Computed values

crystal; system; functional; remark; gallium 2p core-level binding energy minus its mean value in the film without defects [eV]
indium gallium oxide (amorphous, 1 In per 2 Ga); "Ga atom (with a share of the trapped electrons; neighbours O at 1.89, 1.91 and 2.04 Å; nearest metal In at 2.59 Å; 2.1 Å from the defect) at an O vacancy (charge 0; the missing O was bonded to 3 In and 1 Ga; nearest metals In at 1.7 Å, Ga at 2.1 Å, In at 2.3 Å, In at 2.4 Å and Ga at 3.0 Å)"; LAK ΔSCF on r2SCAN geometries; "not checked against measurements; a learned potential made the glass"; -0.24